Computed values

Formula, Space group, System, Theory, Remark, Result
amorphous 4:2:3 indium-gallium-zinc oxide, -, "O atom (bonded to 2 In and 2 Zn; 3.02 Å from the defect) at an O vacancy holding one H (charge +1; as H on metal; the missing O was bonded to 2 In and 1 Ga; nearest metals Ga at 1.6 Å, In at 2.1 Å, In at 2.9 Å, In at 3.1 Å and Ga at 3.2 Å)", HSE06 on r2SCAN geometries, such values missed their lab check; a learned potential made the glass, oxygen-17 quadrupolar coupling C_Q -3.55 MHz
sp²-bonded amorphous BN, -, "one H2 molecule, at one cell's lowest site, centred 2.99 Å from the nearest atom of the undisturbed glass, closest contact H to N 2.99 Å", rev-vdW-DF2 on r2SCAN+rVV10 geometries, "not checked against measurements; the glass is a bond-switching model; for the intact gas, which may also react with the glass", "gas insertion energy E_ins (w.r.t. the free gas, negative for binding) -0.20 eV"
bare RuAl(110), -, "B atom (in B2H4; bonded to 3 H and B, and to Ru of the surface) of reacted B2H6 (split into B2H4 (on Ru) and 2 × H (on Ru)), coverage 1.00 per nm²", r2SCAN ΔSCF on r2SCAN+rVV10 geometries, not checked against measurements; other products may be lower, ΔBE(B 1s) vs. B bonded to 4 H and B in B2H6(g) after adding Φ of the adsorbate-free surface -3.89 eV; ΔBE_initial(B 1s) vs B bonded to 4 H and B in gas-phase B2H6 (adsorbate-free surface WF added) -0.53 eV; final-state part of ΔBE(B 1s) vs. B bonded to 4 H and B in B2H6(g) (work function Φ of the adsorbate-free surface added) -3.36 eV
baddeleyite-type HfO2, -, "O-site N (NO), on the O site with 3 Hf neighbours at a mean 2.08 Å, net spin 1 μB at charge 0 and 0 μB at charge -1, in a metastable form at charge -1", DD-r2SCAN, one charge is never the lowest (negative U); such values missed their lab check, luminescence band width at 0 K for capture of an electron by the defect with charge 0 0.53 eV
Pt, Fm-3m, "substrate-free layer, 1.8 nm thick, parallel to the (110) plane, 13 atomic layers, 300 K, current along [001]", PBEsol + non-self-consistent spin-orbit coupling, not checked against measurements, ballistic conductance per unit width at E − E_F = -0.2 eV 23.2 G₀/nm; ballistic conductance per unit width at E − E_F = -0.1 eV 23.0 G₀/nm; ballistic conductance per unit width at E − E_F = +0.1 eV 22.9 G₀/nm; ballistic conductance per unit width at E − E_F = +0.2 eV 22.2 G₀/nm
bare Ru(0001) surface relative to amorphous SiO2 with 4.1 OH nm⁻², -, "initial uptake of (1,3-cyclohexadiene)(p-cymene)ruthenium after the inhibitor aniline (100 Pa; a full layer wherever it stays), precursor at 10 Pa", transition-state theory on rev-vdW-DF2//r2SCAN+rVV10 (no better than guessing on published processes), "this method missed its lab check on sticking probabilities; first steps on ideal surfaces, not a film's selectivity; one patch of a glass that a learned potential made; the limits are for a further step that takes 1 s or no time; the slab has a lower form; this approach missed its lab check on selectivity; uptake on Ru(0001) may be too high; uptake on SiO2 may be too low", lower bound on the base-10 logarithm of the uptake rate on Ru(0001) relative to SiO2 at 150 °C -0.8; lower bound on the base-10 logarithm of the uptake rate on Ru(0001) relative to SiO2 at 250 °C -0.6; lower bound on the base-10 logarithm of the uptake rate on Ru(0001) relative to SiO2 at 350 °C -0.4; upper limit of log10 of the uptake rate on Ru(0001) over that on SiO2 at 150 °C 5.9; upper limit of log10 of the uptake rate on Ru(0001) over that on SiO2 at 250 °C 7.4; upper limit of log10 of the uptake rate on Ru(0001) over that on SiO2 at 350 °C 7.6
dissociation of adsorbed Nb(CH3)3Cl2 into Nb(CH2)(CH3)2Cl2* and H* on Si-terminated NbSi2(10-12), -, -, RPBE//rev-vdW-DF2, "the barrier may be too low, as DFT didn't follow the whole path; the reactant is unbound in this method, so this means little", reaction barrier measured from the adsorbed reactant 0.51 eV
gas-phase dissociative electron attachment e⁻ + Mo(CO)5(PMe3) → Mo(CO)5⁻ + PMe3, -, -, B2GP-PLYP-D3(BJ)//ωB97X-D3(BJ), not checked against measurements, thermochemical threshold at 0 K 0.30 eV
a free-standing (111) film of 5 cation layers cut from polar orthorhombic (Pca21) Hf0.5Zr0.5O2, -, "polar axis c, Hf and Zr in alternate planes, 1×2 cell, with 3 × (OH⁻ added on the positive face and H⁺ added on the negative face) per 91 Å² cell", r2SCAN on r2SCAN+rVV10 geometries, not checked against measurements; includes the effect of the field from its faces' net charge, "surface excess energy per unit area relative to the parent crystal and gaseous H2O at 0 K, averaged over both sides 0.924 J/m²; energy measured from the monoclinic (P21/c) bulk and a reservoir of free H2O at 0 K 316.3 meV per cation; formation energy per pair of surface charges from the clean film and H2O (negative when energetically favoured) -1.851 eV"
gas-phase reaction Al(C2H5)F2 → Al(CH2)F2 + CH3, -, -, RPBE//PBE0-D3(BJ), not checked against measurements, ΔH_rxn at 298 K 316.6 kJ/mol
brookite TiO2 with 4 Y for Ti and 2 O vacancies in 8 formula units, -, "lowest arrangement found, stress-free", DFT (PBEsol), the same calculation in r2SCAN+rVV10 missed its lab check; the rutile cell is probably only metastable; the brookite cell is probably only metastable; the brookite cell is partly reconstructed; these methods wrongly put other TiO2 phases below rutile; the brookite cell's phonons weren't tested, E_rel (rutile reference) -140.4 meV per formula unit
product complex of the gas-phase ligand exchange Pt(acac)2 + Al(CH3)3 → Pt(acac)(CH3) + Al(acac)(CH3)2, -, singlet; acac: acetylacetonate, ωB97X-D3(BJ), -, "entropy minus the summed entropies of the isolated reactants, all at 1 bar and 298 K -187.0 J/(mol K); Pt–Al distance for the extra bond between the two reactants 2.35 angstrom; Pt-Al Mayer bond order (extra bond between the reactants) 0.78; Pt–C distance for the extra bond between the two reactants 2.04 angstrom; Pt-C Mayer bond order (extra bond between the reactants) 0.92; sum of Hirshfeld charges on the atoms of the first reactant 0.06 e"